DFT results

Task: estimate the r2SCAN result for Cl-for-Al substitution at the Σ5 (310)[001] STGB of θ-CuAl2 (one solute per 0.91 nm² of boundary area) (remark: not checked against measurements).
Answer: E_seg,min (from a substitutional site in bulk CuAl2, negative if bound) -1.30 eV